First-principles data

Crystal	Symmetry	System	Theory	Remark	Result
SrCuGaN	P4/nmm	-	DFT (PBEsol)	-	lowest ω_opt(Γ) (< 0 if imaginary) 86.17 cm-1; ρ_ph(300 K) in the ab plane 18.16 μΩ-cm; 300 K lattice-scattering resistivity along c 131.3 μΩ-cm; electron-phonon coupling constant λ 0.420; electron mean free path at 300 K 9.323 nm
BaScSn	P4/nmm	-	r2SCAN meta-GGA	-	electron-phonon resistivity at 300 K 78.0 μΩ-cm
ordered Cd0.25Hg0.75Te0.25S0.25Se0.5	Amm2, orthorhombic	-	SevenNet-0 (machine-learned potential)	without LO-TO splitting	highest Γ-point phonon frequency 216 cm-1
Be3ZnTe4	P-43m	-	HSE06 hybrid DFT	-	calculated lowest direct band-gap energy E_dir 2.645 eV
ordered Cd0.75Hg0.25Se	R3m, rhombohedral	-	HSE06 hybrid DFT	-	lowest ω_opt(Γ) (< 0 if imaginary) 24.04 cm-1
Nb2Se5	Fdd2, orthorhombic	-	r2SCAN meta-GGA	doubtful: this method may have relaxed the cell to another structure than the given one	calculated lowest direct band-gap energy E_dir 1.243 eV
ordered Mg0.25Cd0.75Se0.25Te0.75	Cm, monoclinic	-	MACE-MPA-0+D3(BJ) (machine-learned potential)	-	isotropic shear modulus μ (Hill approximation) 11.68 GPa; VRH Young's modulus 31.93 GPa; ν (Hill average) 0.367; longitudinal sound velocity v_l (polycrystalline) 3.281 km s⁻¹; transverse acoustic velocity v_T in polycrystalline form 1.503 km s⁻¹; θ_D from the mean sound velocity 157.1 K
VCuNi	P-6m2, hexagonal	with the lattice vectors of VPtNi	DFT (PBEsol)	doubtful	maximum local spin moment 0.000 μ_B
Ta3Co3Rh2	Amm2, orthorhombic	-	HSE06 hybrid DFT	-	heat of formation -0.13 eV atom⁻¹
TaNO	C2/m, monoclinic	biaxially strained by -1.6% in the (001) plane	r2SCAN meta-GGA	-	elastic strain energy 10.81 meV per atom; ⟨σ_∥⟩ (tension positive) -8.128 GPa
Zr2As	P4/nmm, tetragonal	-	DFT (PBEsol)	-	lowest ω_opt(Γ) (< 0 if imaginary) 93.08 cm-1
Sc4SnN2Se	P-6m2, hexagonal	-	r²SCAN+SOC	-	cell volume per atom 16.2 A^3/atom